Simulation summary

| Compound | Symmetry | Case | Functional | Remark | Result |
|---|---|---|---|---|---|
| hydrogenated amorphous silicon carbide (SiC:H) with 42% H (modelled as Si40C44H60) | - | reaction Si-H + H2S → Si-SH + H2 of one molecule with one Si-H bond, at one 1.48 Å bond picked as typical, with the attacked Si bonded to 1 H, 1 C and 2 Si, and the leaving H to 1 Si | r2SCAN+rVV10 | barely checked against measurements; the glass is a bond-switching model; probably about 0.2 eV too low, to judge by coupled cluster on molecules | transition-state energy (relative to the free gas and the empty glass) 2.49 eV; activation barrier (from the molecule's lowest state beside the bond) 2.41 eV |
| SiH4 adsorbed on Si-terminated tetragonal MoSi2(112) precovered with 3.6 (Cp) per nm² | - | 1.65 nm² cell | RPBE//rev-vdW-DF2 | the same calculation in rev-vdW-DF2 missed its lab check on clean surfaces; the search may have missed a lower arrangement of the layer | adsorption energy (negative if bound) 0.18 eV |
| baddeleyite (zirconium(IV) oxide) | - | Nb_Zr-Ga_Zr, defect charge -1, electron spin 1/2, point symmetry ~C1 | HSE06 | - | net spin on all the Ga atoms 0.01 electrons; net spin on all the Nb atoms 0.77 electrons; net spin on all the O atoms 0.18 electrons; net spin on all the Zr atoms 0.05 electrons |
| Nb-doped InGaZnO₄ (R3m, 11.1% of Ga sites substituted, 1.4×10²¹ cm⁻³) | - | crystal with separate Ga and Zn layers, neutral dopants in a periodic supercell, undoped r2SCAN lattice parameters, C_s site symmetry, without SOC | HSE06 on r2SCAN geometries | not checked against measurements; another form is close in energy, and other methods may prefer it; unreliable, as the coarse k-mesh may polarize the carriers falsely | spin splitting of the valence band edge (minority minus majority) 0.009 eV; spin splitting of the conduction band edge (minority minus majority) 0.017 eV |
| HfZrO4 | Pc | Ga on Hf's site next to interstitial H, polar orthorhombic phase, Hf and Zr in alternate (001) planes, charge +1, spin 1/2, about C1 symmetry, nucleus: Ga with 5 O at 1.92 to 2.01 Å and 1 H at 2.15 Å, part of the defect, 2.5 Å from the atom with the most spin | PBEsol on HSE06 geometries | a lower, rearranged state exists | quadrupole coupling eQVzz/h of ⁶⁹Ga 16.1 MHz; net spin on the atom (in its Voronoi cell) 0.001 electrons |
| Cu(CF2C(O)CHC(CF3)O) adsorbed on Al/Cu-terminated η2-CuAl(001) (axes b < c < a) | - | - | rev-vdW-DF2 | - | net Bader charge on the adsorbate -2.20 e; work function change on adsorption (one adsorbate per 1.48 nm²) 0.46 eV; highest harmonic wavenumber of the adsorbate 3115 cm-1 |
| SiH₃CH₃(ads) → SiH₂CH₃(ads) + H(ads) on iPr-amd-precovered (1.3 nm⁻²) Co/Si-terminated CoSi(100) | - | 1.56 nm² cell, iPr-amd: N,N'-diisopropylacetamidinate | optB88-vdW//rev-vdW-DF2 | the same calculation in rev-vdW-DF2 missed its lab check on clean surfaces' barriers | reverse activation barrier from the separately adsorbed products 0.56 eV; energy of the transition state relative to the gas-phase reactant -0.85 eV |
| RuCp2 adsorbed on 4H-SiC(000-1), with one H on each top C atom | - | not dissociated, surface concentration 1.02E14 cm-2 | ωB97M-V//r2SCAN+rVV10 | not checked against measurements | adsorption energy (negative if bound) -0.59 eV |
| a-ZnSnO₃ | - | reaction Zn-O + HF → Zn-F + H-O of one molecule with one Zn-O bond, for one 2.07 Å Zn–O bond chosen for a low-energy transition state, attacked Zn bonded to 4 O, leaving O bonded to 3 Zn and 1 Sn at 97°, 111° and 125° to that bond | r2SCAN+rVV10 | a learned potential made the glass; other bonds change too; the molecule falls apart with no barrier; includes a lasting rearrangement of the glass | zero-point correction to the reaction energy (from the free gas and the empty glass) 0.10 eV |
| a-HfO₂ with F coverage of 6.7 nm⁻² | - | Si atom (bonded to 3 H and N; one of 3 alike) of intact adsorbed trisilylamine, at a coverage of 0.84/nm² | r2SCAN on r2SCAN+rVV10 geometries | one small patch, and a learned potential made the glass; the surface is metastable, as it has a lower form | Bader charge of Si (ground state) 2.72 e; Bader charge of Si (with the core hole, counting its charge) 1.94 e; adsorbate's gain of Bader electrons with the core hole (which overstates the charge transfer) 0.13; range of the initial-state Si 2p3/2 shifts over the like atoms (highest less lowest) 0.28 eV |
| a shorted capacitor of polar (Pca21) Hf0.5Zr0.5O2 (001) between NiO2-ended LaNiO3(001) electrodes | - | 8 cation planes thick, ordered alloy, cubic perovskite LaNiO3 strained to fit the film, abrupt single-domain model, polarization counted from cubic fluorite | LDA on r2SCAN+rVV10 geometries | the same calculation in r2SCAN+rVV10 missed its lab check; the electrode is strained by up to 6.2%; an electrode reconstructed; a band edge is near the Fermi level in r2SCAN+rVV10, so carriers may spill into the film; includes any change in the interface's bonding | change in the electron barrier on polarization switching (pointing away from the electrode minus toward it) 0.00 eV |
| diffusion of the pair of substitutional Cl and a vacancy on Al sites along the Σ5 (310)[001] symmetric tilt grain boundary in CsCl-type IrAl | - | - | PBEsol | not checked against measurements | segregation energy from the same defect in bulk IrAl (negative if bound) -2.25 eV |
| perovskite (SrTiO₃)_8 cell with Bi occupying 1 and Na occupying 1 of the Sr positions | - | lowest in energy of the arrangements tried, cell shape and volume relaxed, space group P1 | HSE06 on r2SCAN+rVV10 geometries | not checked against measurements; functionals give different space groups | calculated band gap 3.6 eV |
| hydroxylated alpha-phase Al₂O₃ (0001) with 15.3 × 10¹⁴ bridging OH groups per cm² | - | intact adsorbed WOCl4, at a coverage of 0.73/nm² | r2SCAN on r2SCAN+rVV10 geometries | a bond of the surface opens | shift of the vacuum level by the adsorbate (relative to the adsorbate-free surface) 1.44 eV |
| a-InGaO (In:Ga = 1:1) | - | In atom (bonded to 5 O; 2.64 Å from the defect) at an O vacancy holding one H (charge -1; as H on metal; the missing O was bonded to 3 In and 1 Ga; nearest metals Ga at 1.9 Å, In at 2.4 Å, In at 2.6 Å, In at 2.7 Å and In at 3.1 Å) | LAK on r2SCAN geometries | such values missed their lab check, which had only other elements; a learned potential made the glass; it may ionize in a larger cell; metals trap two of the electrons, and in HSE06 such forms are almost never as stable as charge +1; includes a lasting rearrangement of the glass | quadrupole coupling C_Q of ¹¹⁵In 124 MHz |
| a-InGaZnO (In:Ga:Zn = 1:1:4) | - | Zn atom (with a share of the trapped electrons; neighbours O at 1.96, 1.99 and 2.04 Å; nearest metal Zn at 2.48 Å; 2.11 Å from the defect) at an O vacancy with one H 3.8 Å away (charge -1; as H on metal; the missing O was bonded to 1 In, 1 Ga and 2 Zn; the metals nearest to the vacant site are Zn at 1.6 Å, In at 1.6 Å, Zn at 2.1 Å, Zn at 2.4 Å and Ga at 2.9 Å) | r2SCAN | not checked against measurements; a learned potential made the glass; it may ionize in a larger cell; metals trap two of the electrons, and in HSE06 such forms are almost never as stable as charge +1; without the cell's charged background, about 0.2 eV higher per unit of positive charge; with the core hole its sign may differ | initial-state Zn 1s binding-energy shift (relative to its element's mean in the defect-free film) 0.64 eV; initial-state Zn 1s binding-energy shift (relative to the same atom without the defect) 0.82 eV |